Calculated properties

Crystal & Symmetry & Case & Method & Remark & Result \\
\hline
4H-SiC & - & $\mathrm{P_{C}}$–$\mathrm{Mg_{Si}}$, 4H polytype, charge 0, spin 1/2, on the quasi-cubic site of C and the quasi-cubic site of Si, about Cs symmetry & HSE & - & integrated spin density summed over all C sites 0.87 electrons; integrated spin density summed over all Mg sites 0.05 electrons; integrated spin density summed over all P sites 0.04 electrons; integrated spin density summed over all Si sites 0.04 electrons \\
cleavage of adsorbed SiH$_3$N(CH$_3$)$_2$ to adsorbed N(CH$_3$)$_2$ plus adsorbed SiH$_3$ on Si-terminated MnP-type RhSi(011) (b < a < c) precovered to 12.6 Si per nm² & - & 1.58 nm² cell & r2SCAN+rVV10//rev-vdW-DF2 & the same calculation in rev-vdW-DF2 missed its lab check on clean surfaces' barriers; the surface itself rearranges; the search may have missed a lower arrangement of the layer; DFT didn't follow the whole path; it binds differently on the clean surface & change in transition-state energy from the clean surface, with both energies relative to the gas 0.72 eV \\
amorphous Al$_2$O$_3$ on single-layer WSe$_2$ & - & O atom (bonded to 1 H at 0.96 Å and 1 Al at 1.76 Å with an angle of 111°; 2.9 Å from the defect's centre; 0.9 Å into the amorphous Al2O3 from the interface) at an O dangling bond (backed by one Al) (charge -1; 1.7 Å into the amorphous Al2O3 from the interface) in a stack & HSE06 ΔSCF on HSE06+D3(BJ) geometries & atoms' shifts narrowly missed their lab check; one small model of the interface; includes a wider rearrangement of the stack; a bond of the stack has broken; the defect has rebonded away from its first site & O 1s core-electron binding energy shift (ΔCEBE), zeroed at the interior average of the amorphous Al$_2$O$_3$ film without the defect -1.46 eV \\
wurtzite ZnO & P6$_3$mc, No. 186 & $\mathrm{Na_{Zn}}$–$\mathrm{Al_{Zn}}$, charge 0, C1 symmetry, local vibrational mode: the highest of 7, mainly a stretch of O-Al & RPBE at r2SCAN's lattice & its lab check passed, but had no case like this & harmonic vibrational wavenumber 764 cm⁻¹ \\
adsorbed SiH$_3$N(CH$_3$)$_2$ on NiSi(111) (mixed Ni/Si termination, N(CH$_3$)$_2$ precoverage 3.5 nm⁻²) & - & 1.16 nm² cell & RPBE//rev-vdW-DF2 & a rough estimate, and no saddle; the path's top lies elsewhere & barrier to passage of the molecule through the surface layer, measured from the gas phase 1.94 eV \\
AlAs & F-43m, No. 216 & in uniaxial strain normal to (100), lateral lattice held & r²SCAN & - & true stress σ at a tensile strain of 18% 17.3 GPa; true stress σ at a tensile strain of 21% 19.3 GPa; true stress σ at a tensile strain of 24% 21.1 GPa; true stress σ at a tensile strain of 27% 22.5 GPa; true stress σ at a tensile strain of 30% 23.7 GPa; true stress σ at a tensile strain of 33% 24.4 GPa \\
reaction TiF4* + SiI3* → TiF3* + SiFI3* on the Si/Ti-terminated Ti5Si3(0001) surface & - & - & optB88-vdW//rev-vdW-DF2 & this method puts whole depositions too far uphill; the program warned about an electronic state & energy of reaction with all species adsorbed separately 1.74 eV \\
non-crystalline Ga-Zn oxide of metal composition Ga:Zn = 1:5 & - & O atom (bonded to 4 Zn; 3.67 Å from the defect) at interstitial H (charge -1; as H on metal; nearest metals Zn at 1.6 Å, Zn at 1.8 Å, Zn at 3.1 Å, Zn at 3.2 Å and Ga at 3.3 Å) & LAK on r2SCAN geometries & such values missed their lab check; a learned potential made the glass; usually not the lowest form at this charge & C_Q(¹⁷O) 2.02 MHz \\
clean Al(111) & - & ordered monolayer of the carboxylic acid C12H24O2 (R-COOH → RCOO* + ½ H2, R = undecyl), 4.84 molecules per nm², 1 per cell & r2SCAN+rVV10 on rev-vdW-DF2 geometries & this kind of calculation missed its lab check; such changes were mostly too negative; a thicker slab binds a little more weakly & Φ$_{coated}$ − Φ$_{uncoated}$ -1.86 eV \\
I adatom on the Ni-terminated (100) facet of δ-Ni$_2$Si, with lattice parameters b < a < c and 2.9 CH$_2$CHCH$_2$ per nm² preadsorbed & - & 1.05 nm² cell & r2SCAN+rVV10//rev-vdW-DF2 & the same calculation in rev-vdW-DF2 missed its lab check on clean surfaces; the layer rearranges into a higher form than its reference, and a lower one may exist & adsorption energy (negative values indicate binding) -2.68 eV; ΔE$_{ads}$ relative to the clean surface (positive = weaker adsorption) 0.56 eV \\
VN & P-6m2, No. 187 & vacancy-assisted Ga migration, on V's site, paired with a vacancy of V & optB86b-vdW on r2SCAN geometries & the same calculation in r2SCAN missed its lab check; a structure wasn't relaxed in its final electronic state & activation energy of diffusion at a fixed vacancy concentration 2.10 eV \\
phosphorus occupying an indium lattice site near the interface of Al$_2$O$_3$ on In-terminated InP(001) & - & 0.9 Å into the InP from interface 1, the upper cation-terminated (001) face of InP against Al2O3, at a site bonded to 2 O + 2 P & TASK & one site in one model; includes a wider rearrangement of the stack; not converged with the cell's size; the same calculation in HSE06 missed its lab check & U_eff = E(q+1) + E(q−1) − 2E(q) at q = -1 0.28 eV \\
gaseous SeMe(OtBu) & - & name: (tert-butoxo)(methyl)selenium & CCSD(T)//ωB97X-D3(BJ) & not checked against measurements & ionization energy without geometry relaxation 8.27 eV; adiabatic ionization potential 7.77 eV; adiabatic electron affinity (EA_a) 0.34 eV; VDE (anion) 1.95 eV \\
diamond (C) & - & $\mathrm{H_{i}}$–$\mathrm{Ge_{C}}$, charge +1, C1 symmetry, atom: the defect's H, with 2 C as neighbours & r²SCAN & - & on-site IFC along the stiffest principal axis (rest of the lattice fixed) 35.7 eV/Å²; intermediate principal value of the onsite force-constant tensor Φ$_{ii}$ (all other atoms clamped) 6.65 eV/Å²; on-site force constant along the softest direction (all other atoms fixed) 1.00 eV/Å²; E$_{ZP}$(H) − E$_{ZP}$(D) in the harmonic approximation 86 meV \\
non-crystalline In-Ga oxide of metal composition In:Ga = 1:1 & - & O atom (bonded to 3 Ga at 1.85 to 2.04 Å), defect-free, quenched sample 7 & LAK on r2SCAN geometries & such values missed their lab check; a learned potential made the glass & C_Q(¹⁷O) 4.31 MHz \\
gaseous InF(OH)2 & - & name: fluorodihydroxoindium & binary-encounter-Bethe (BEB) theory on G0W0 levels//ωB97X-D3(BJ) & not checked against measurements & total ionization cross section at an incident electron energy of 12 eV 0.00564 Å²; total ionization cross section at an incident electron energy of 15 eV 0.647 Å²; total ionization cross section at an incident electron energy of 20 eV 2.31 Å²; total ionization cross section at an incident electron energy of 30 eV 4.90 Å²; total ionization cross section at an incident electron energy of 50 eV 7.80 Å²; total ionization cross section at an incident electron energy of 70 eV 8.89 Å² \\
a single Cl adatom on Mo(100) & - & - & transition-state theory on r2SCAN+rVV10 with PBEsol's prefactor & this method missed its lab check on barriers; the slab's magnetism may be an artefact; only a scale, as the barrier is under 3 kT & hopping rate per path in the easiest direction at 400 °C 2.4e+11 s⁻¹ \\
strontium-doped HfO$_2$ in the polar Pca2_1 phase, Sr on 3.12% of cation sites with compensating V_O on 1.56% of O sites & - & clamped to the polar phase's (001) plane at +2% biaxial strain, in its own lowest orientation, one quasi-random Hf31SrO63 cell & HSE06 on r2SCAN+rVV10 geometries & not checked against measurements & film energy relative to the polar orthorhombic phase (Pca2_1) film -11.8 meV per formula unit \\
atomic H adsorbed on Si-terminated tetragonal WSi2(112) precovered with 18.5 W per nm² & - & 1.24 nm² cell & rev-vdW-DF2 & the layer is metastable & net QTAIM charge on the adsorbate -0.45 e; ΔΦ$_{ads}$ 0.02 eV; highest-frequency harmonic mode of the adsorbate 1330 cm⁻¹ \\
missing O atom near the interface of a Si$_4$O$_5$N$_2$ film on Si(001) & - & 4.7 Å into the amorphous Si4O5N2 from interface 1, total charge 0, reaction: among the atoms of Si-Si + HF, a step that breaks F-H and forms Si-H and Si-F & r2SCAN + harmonic transition-state theory & one path at one site in one model; a more direct path may be much lower; may include a change elsewhere in the stack; the products have a lower arrangement; only H's modes are counted, with one too many at the saddle; no tunnelling; not checked against measurements & k$_r$,H/k$_r$,D at 125 °C 0.8; k$_r$,H/k$_r$,D at 400 °C 0.9 \\
aqueous reaction SiF$_3$-N(SiH$_3$)$_2$ + F⁻ (Si–N cleavage, SiN_x cluster model) & - & 4 further explicit waters, etchant at 1 mol/L, associative path & PBE0-D3(BJ)/SMD//B3LYP-D4 & this method missed its lab check; ωB97M-V's Si-N barriers are far below those from measured etch rates & activation free energy at 25 °C (largest rise from the reactants or any earlier minimum) 49.8 kJ/mol; lg(k/s⁻¹) per bond from Eyring theory at 25 °C and c(etchant) = 1 mol/L 4.1 \\
intermediate complex in the gas-phase protolytic reaction between MoO(NH$_2$)$_3$Cl and NH$_3$ forming MoO(NH$_2$)$_4$ and HCl & - & singlet, whose only reacting bonds are the old H-N and the new Mo-N, off the path & ωB97M-V//ωB97X-D3(BJ) & not checked against measurements & enthalpy at 298 K with respect to the infinitely separated reactants 23.7 kJ/mol \\
bare (-111) surface of monoclinic HfO$_2$ & - & band of the C-H stretch of CH3 bonded to Si (one mode per cell) at the reacting site after the step SiMe2(NMe2)2 → SiMe2(NMe2)* + NMe2*, 1.3 nm² cell & r2SCAN+rVV10 & such values missed their lab check in r2SCAN+rVV10; the product may have lower forms & ω$_{harm}$ 3065 cm⁻¹; ν$_{anh}$ (Morse estimate) 2925 cm⁻¹; harmonic frequency of the deuterated isotopologue (D replacing H) 2261 cm⁻¹ \\
diamond cubic Si & - & $\mathrm{V_{Si}}$–$\mathrm{Bi_{Si}}$, charge +1, spin 1, about Cs symmetry, nucleus: Si with 4 Si at 2.35 to 2.36 Å, 5.89 Å from the atom with the most spin, mean of 2 alike & PBEsol on HSE06 geometries & the ground state is unsure; not a gapped ground state in this method & spin-up minus spin-down electron count in the atom's Voronoi cell 0.014 electrons \\